Computed values

crystal  symmetry  system  method  adsorption energy of whole H2O in r2SCAN [eV]
Ga₃Mn₅  No. 65  (221) face  r2SCAN  -0.53
Zn₄Zr₃Mg  No. 139  (100) face  r2SCAN  -0.96